When a two-atom system of uncharged Cl and Ca in free space (lowest electronic state found, relative to the separate atoms) is calculated with scalar-relativistic MP2 (remark: not checked against measurements), the interaction energy ΔE_int at 1.1 Å is 56.96 eV, the interaction energy ΔE_int at 1.2 Å is 39.38 eV, the interaction energy ΔE_int at 1.3 Å is 27.67 eV, the interaction energy ΔE_int at 1.4 Å is 18.53 eV, the interaction energy ΔE_int at 1.5 Å is 11.63 eV and the interaction energy ΔE_int at 1.6 Å is 6.671 eV.

When an isolated pair of neutral Ne and K atoms (lowest electronic state found, relative to the separate atoms) is calculated with scalar-relativistic PBE0 (remark: not checked against measurements), the interaction energy ΔE_int at 1.5 Å is 8.235 eV, the interaction energy ΔE_int at 1.6 Å is 5.534 eV, the interaction energy ΔE_int at 1.8 Å is 2.461 eV, the interaction energy ΔE_int at 2 Å is 1.093 eV, the interaction energy ΔE_int at 2.2 Å is 0.499 eV and the interaction energy ΔE_int at 2.4 Å is 0.243 eV.

When a two-atom system of uncharged Ga and Tl in free space (lowest electronic state found, relative to the separate atoms) is calculated with scalar-relativistic Hartree-Fock (remark: not checked against measurements; lacks spin-orbit coupling, which matters here), the interaction energy ΔE_int at 1.8 Å is 6.730 eV, the interaction energy ΔE_int at 2 Å is 2.720 eV, the interaction energy ΔE_int at 2.2 Å is 0.906 eV and the interaction energy ΔE_int at 2.4 Å is 0.116 eV.

When an isolated pair of neutral Ar and W atoms (lowest electronic state found, relative to the separate atoms) is calculated with scalar-relativistic CCSD(T) (remark: not checked against measurements), the interaction energy ΔE_int at 0.9 Å is 222.5 eV.

When a two-atom system of uncharged He and Sc in free space (lowest electronic state found, relative to the separate atoms) is calculated with scalar-relativistic Hartree-Fock (remark: not checked against measurements), the interaction energy ΔE_int at 0.6 Å is 80.68 eV, the interaction energy ΔE_int at 0.7 Å is 52.59 eV, the interaction energy ΔE_int at 0.8 Å is 36.01 eV, the interaction energy ΔE_int at 0.9 Å is 25.02 eV, the interaction energy ΔE_int at 1 Å is 17.29 eV and the interaction energy ΔE_int at 1.1 Å is 11.82 eV.

We ran scalar-relativistic Hartree-Fock on an isolated pair of neutral B and P atoms (lowest electronic state found, relative to the separate atoms) (remark: not checked against measurements) and found that its interaction energy ΔE_int at 0.3 Å is 842.5 eV, its interaction energy ΔE_int at 0.35 Å is 591.3 eV, its interaction energy ΔE_int at 0.4 Å is 422.6 eV, its interaction energy ΔE_int at 0.45 Å is 307.9 eV, its interaction energy ΔE_int at 0.5 Å is 228.9 eV and its interaction energy ΔE_int at 0.6 Å is 134.5 eV.

We ran scalar-relativistic MP2 on a two-atom system of uncharged B and Cu in free space (lowest electronic state found, relative to the separate atoms) (remark: not checked against measurements) and found that its interaction energy ΔE_int at 1.4 Å is -0.024 eV, its interaction energy ΔE_int at 1.5 Å is -1.335 eV and its interaction energy ΔE_int at 1.6 Å is -2.057 eV.

We ran scalar-relativistic MP2 on a two-atom system of uncharged V and W in free space (lowest electronic state found, relative to the separate atoms) (remark: not checked against measurements; lacks spin-orbit coupling, which matters here) and found that its interaction energy ΔE_int at 1.1 Å is 65.36 eV.

When a two-atom system of uncharged Sc and Zn in free space (lowest electronic state found, relative to the separate atoms) is calculated with scalar-relativistic ωB97M-V (remark: not checked against measurements), the interaction energy ΔE_int at 1.8 Å is 4.681 eV, the interaction energy ΔE_int at 2 Å is 2.463 eV, the interaction energy ΔE_int at 2.2 Å is 1.363 eV, the interaction energy ΔE_int at 2.4 Å is 0.833 eV and the interaction energy ΔE_int at 2.6 Å is 0.398 eV.

When a two-atom system of uncharged Ca and Ta in free space (lowest electronic state found, relative to the separate atoms) is calculated with scalar-relativistic MP2 (remark: not checked against measurements), the interaction energy ΔE_int at 0.9 Å is 221.3 eV.

We ran scalar-relativistic ωB97M-V on a two-atom system of uncharged Li and Mg in free space (lowest electronic state found, relative to the separate atoms) (remark: not checked against measurements) and found that its interaction energy ΔE_int at 0.6 Å is 85.84 eV, its interaction energy ΔE_int at 0.7 Å is 52.82 eV, its interaction energy ΔE_int at 0.8 Å is 33.80 eV, its interaction energy ΔE_int at 0.9 Å is 22.67 eV, its interaction energy ΔE_int at 1 Å is 15.99 eV and its interaction energy ΔE_int at 1.1 Å is 11.82 eV.

When a two-atom system of uncharged K and Os in free space (lowest electronic state found, relative to the separate atoms) is calculated with scalar-relativistic ωB97M-V (remark: not checked against measurements), the interaction energy ΔE_int at 0.3 Å is 8283.4 eV, the interaction energy ΔE_int at 0.35 Å is 5544.9 eV, the interaction energy ΔE_int at 0.4 Å is 3821.0 eV, the interaction energy ΔE_int at 0.45 Å is 2685.7 eV, the interaction energy ΔE_int at 0.5 Å is 1933.5 eV and the interaction energy ΔE_int at 0.6 Å is 1072.9 eV.

We ran scalar-relativistic Hartree-Fock on an isolated pair of neutral Kr and Re atoms (lowest electronic state found, relative to the separate atoms) (remark: not checked against measurements; lacks spin-orbit coupling, which matters here) and found that its interaction energy ΔE_int at 3 Å is 0.609 eV, its interaction energy ΔE_int at 3.25 Å is 0.360 eV, its interaction energy ΔE_int at 3.5 Å is 0.211 eV and its interaction energy ΔE_int at 3.75 Å is 0.123 eV.

When a two-atom system of uncharged Tc and Ir in free space (lowest electronic state found, relative to the separate atoms) is calculated with scalar-relativistic PBE0 (remark: not checked against measurements), the interaction energy ΔE_int at 0.8 Å is 671.8 eV, the interaction energy ΔE_int at 0.9 Å is 395.6 eV and the interaction energy ΔE_int at 1 Å is 235.8 eV.

We ran scalar-relativistic CCSD(T) on a two-atom system of uncharged As and Pt in free space (lowest electronic state found, relative to the separate atoms) (remark: not checked against measurements; lacks spin-orbit coupling, which matters here) and found that its interaction energy ΔE_int at 1.1 Å is 127.8 eV, its interaction energy ΔE_int at 1.2 Å is 78.58 eV, its interaction energy ΔE_int at 1.3 Å is 47.50 eV, its interaction energy ΔE_int at 1.4 Å is 27.91 eV, its interaction energy ΔE_int at 1.5 Å is 15.49 eV and its interaction energy ΔE_int at 1.6 Å is 7.617 eV.

When an isolated pair of neutral Sc and Y atoms (lowest electronic state found, relative to the separate atoms) is calculated with scalar-relativistic PBE0 (remark: not checked against measurements), the interaction energy ΔE_int at 0.25 Å is 8712.9 eV, the interaction energy ΔE_int at 0.3 Å is 5742.4 eV, the interaction energy ΔE_int at 0.35 Å is 3990.1 eV, the interaction energy ΔE_int at 0.4 Å is 2744.3 eV, the interaction energy ΔE_int at 0.45 Å is 1949.4 eV and the interaction energy ΔE_int at 0.5 Å is 1432.6 eV.